Computed values

| compound | space group | case | functional | remark | result |
|---|---|---|---|---|---|
| polar orthorhombic (Pca21) Hf0.5Zr0.5O2 | - | clamped to the polar phase's (111) plane at -2% biaxial strain, in its own lowest orientation, one quasi-random Hf16Zr16O64 cell | LDA | not checked against measurements | energy relative to the polar Pca21 film -0.3 meV per formula unit |
| neutral Ge–Si bond hydrolysis in GeH(OH)2–SiH3 (SiGe cluster model) in water | - | 3 additional explicit water molecules, pure water, direct pathway without an adduct | LC-ωPBE-D3(BJ)/SMD//B3LYP-D4 | this method missed its lab check; the change with temperature is unreliable; ωB97M-V's barriers for Ge and SiGe are far above those from measured etch rates | log10 of the Eyring rate per bond in s⁻¹ (80 °C, in pure water) -14.7; log10 of the Eyring rate per bond in s⁻¹ (160 °C, in pure water) -11.2 |
| beta-Si3N4 | P63/m, #176 | P substituting for N, -1 charge state, spin-1/2, at the N site with 3 Si neighbors at an average distance of 1.74 Å, near-C1 symmetry | HSE06 | this charge is never the stable one | net spin on all the N atoms 0.36 electrons; net spin on all the P atoms 0.01 electrons; net spin on all the Si atoms 0.64 electrons |
| Pca2₁ HfO2 with 6.25% Lu on cation sites, compensated by vacancies on 1.56% of O sites | - | (001) film, 0% biaxial strain, Hf30Lu2O63 SQS cell, single domain, axis 1 = long axis, axis 3 ∥ P (fluorite reference) | PBEsol | not checked against measurements | piezoelectric constant d33,f of a clamped film (along its normal) -3.17 pm/V |